Computed values

AlMo2W (P2/m, no. 10), +1.6% biaxial (100) strain at constant perpendicular cell length / PBE / D(E) averaged from about 0.2 eV below to about 0.2 eV above E_F: 0.694 states/eV per atom / average electron speed at the Fermi level: 4.058 10⁵ m/s
AlO3Ti (P3m1, no. 156) / PBE+D3(BJ) (remark: doubtful) / D(E) averaged from about 0.2 eV below to about 0.2 eV above E_F: 0.220 states/eV per atom / spin polarisation near the Fermi level: 91.19 %